{"compound": "gallium zinc oxide (amorphous, 5 Ga per 1 Zn)", "system": "Ga atom (bonded to 4 O; 3.95 Å from the defect) at interstitial H (charge +1; as a hydroxyl; nearest metals Ga at 2.3 Å, Ga at 2.4 Å, Ga at 2.5 Å, Ga at 2.6 Å and Ga at 3.4 Å)", "method": "LAK on r²SCAN geometries", "remark": "such values missed their lab check; a learned potential made the glass; includes a lasting rearrangement of the glass", "quadrupole coupling C_Q of ⁷¹Ga [MHz]": -8.6}